DFT results

[LDA (VWN)] EuPt4Ag (F-43m) (remark: not the ground state): spin polarization ratio near the Fermi energy = 58.29 %, highest spin moment of any atom = 6.484 μ_B
[HSE06 hybrid DFT] InB3N4 (Amm2), +1.5% biaxial strain in the (010) plane: calculated energy band gap = 2.04 eV
[LAK] Rb2PbBr2I2 (I4/mmm): V/N = 46.3 Å3/atom
[r2SCAN meta-GGA] In6P2AsSb3 (P3m1): V/N = 30.8 Å3/atom
[GFN1-xTB (tight binding)] ordered Zr0.75Ti0.25Se2 (Cmmm), +3% uniaxial strain along [010], other dimensions held: energy relative to the unstrained structure = 9.435 meV atom⁻¹, uniaxial stress (tension positive) = 4.011 GPa
[PET-OMat-S (machine-learned potential)] TaGeSb (P4/nmm): elastic modulus C44 = 78.19 GPa, Poisson's ratio νH in the Hill approximation = 0.261, vL (polycrystal) = 4.568 km/s, aggregate shear-wave velocity VS = 2.596 km/s, Debye temperature derived from elastic moduli = 319.3 K
[HSE06 hybrid DFT] K2PdHg2Cl8 (C2/m), -1.5% biaxial strain in the (100) plane: V/N = 28.6 Å3/atom
[HSE06 hybrid DFT] Fe3Co4 (R3): magnetization M = 2.37 Bohr magnetons per atom
[GGA-PBEsol] KOsF6 (R-3): E_form = -2.16 eV per atom
[GGA-PBEsol] FeNiF6 (R-3), at 8 GPa: density of electronic states g(E) within roughly 0.2 eV on either side of the Fermi level = 0.300 states/eV per atom, spin polarization ratio near the Fermi energy = 58.42 %, highest spin moment of any atom = 3.473 μ_B
[r2SCAN meta-GGA] LiAuAl2Se4 (I-42m): minimum optical phonon frequency ω_min at the Γ point (imaginary modes negative) = 11.79 cm-1
[GGA-PBEsol] ordered Mg1.5Zn0.5Au (Cmmm): E_form = -0.45 eV per atom
[r²SCAN-L] Sc5Ag4Sn (P4/mmm): density of electronic states g(E) within roughly 0.2 eV on either side of the Fermi level = 0.900 states/eV per atom
[DFT-LDA] CuGa2Te4 (Fmm2): calculated energy band gap = 0.00 eV
[r2SCAN meta-GGA] alpha-Mg2V2O7, -3% uniaxial strain along [010], other dimensions held: energy relative to the unstrained structure = 6.164 meV atom⁻¹, uniaxial stress (tension positive) = -5.705 GPa
[r2SCAN meta-GGA] Fe7Ni2 (P-3m1), +3.6% biaxial strain in the (0001) plane, other dimensions held: density of electronic states g(E) within roughly 0.2 eV on either side of the Fermi level = 0.581 states/eV per atom, spin polarization ratio near the Fermi energy = -52.71 %, highest spin moment of any atom = 3.103 μ_B, orbital moment m_orb of the most strongly magnetic element = 0.051 μ_B, energy relative to the unstrained structure = 38.01 meV atom⁻¹, average in-plane stress (tensile positive) = 13.33 GPa
[PET-OMat-S (machine-learned potential)] Cd4Pd6SnPb (C2/m): E_form = -0.38 eV per atom
[r2SCAN meta-GGA] Pd3InSn2 (P-6m2): cell length a = 5.620 angstrom, unit-cell parameter c = 4.498 angstrom, density ρ = 9.065 g/cc, mean nearest-neighbour distance = 2.778 angstrom, minimum distance from Sn to its nearest neighbors = 2.771 angstrom, distance from Sn to its farthest first-shell neighbor = 2.810 angstrom
[GGA-PBEsol] AgZn5 (P-62m) (remark: doubtful): elastic modulus C12 = 57.80 GPa
[DFT-LDA] K2ZrF4Br2 (I4/mmm): incompressibility = 26 GPa
[r2SCAN meta-GGA] UCoGa5 (P4/mmm), +2% uniaxial strain along [001]: minimum optical phonon frequency ω_min at the Γ point (imaginary modes negative) = 104.3 cm-1
[r2SCAN meta-GGA] Zn4Te3S (Amm2): calculated lowest direct bandgap = 1.130 eV
[HSE06 hybrid DFT] Mg2CdHg2Te5 (C2): density ρ = 5.745 g/cc, mean nearest-neighbour distance = 2.815 angstrom
[HSE06 hybrid DFT] ordered NaSe0.5S0.5 (P63mc), +1.6% biaxial strain in the (10-10) plane, other dimensions held: calculated lowest direct bandgap = 1.831 eV, hole effective mass (harmonic mean over directions) = 0.923 m_0, energy relative to the unstrained structure = 1.488 meV atom⁻¹, average in-plane stress (tensile positive) = 0.860 GPa